First-principles data

Calculations on the (1 1 0) facet of ZrIr2Zn [Fm-3m, no. 225] (6.6 Å slab) with PET-OMat-S (machine-learned potential) yield a surface energy of 1.81 J/m2. With r2SCAN+rVV10, we obtain for the (11-20) facet of InSbSnS [R3m, no. 160] (9.5 Å slab) an electron affinity of 3.88 eV. With r2SCAN+rVV10, we obtain for silicon-site germanium (site 2 of 2) in ZrTiPt2Si2 [P-4m2, no. 115] (substitution level 1/8) a substitution energy of 0.04 eV. Calculations on the (0 1 0) facet of Y4AlCl5 [C2/m, no. 12] (3.7 Å slab) with GGA-PBEsol (remark: doubtful: the gap is so narrow that the bands may be crossed or inverted) yield a theoretical band gap of 0.07 eV. With HSE, we obtain for a (11-20) film of KCuTe (about 11 Å thick (on the ordered crystal's own axes), with Rb for the outermost K) an ionization energy of 4.16 eV. With r2SCAN+SOC, we obtain for Zr substituting for Ti in ScTiNi4Al2 [P4/mmm] (1 in 4) a density of states within about 0.4 eV of the Fermi level of 0.646 states/eV per atom. Calculations on phosphorus-site arsenic in BaSrPd2P2 [P-3m1, no. 164] (substitution level 1/8) with r²SCAN yield a substitution energy of 0.06 eV. Calculations on a (010)-oriented slab of VRh5 (around 11 angstroms thick, outermost rhodium swapped out for iridium) with TM yield a work function of 5.13 eV.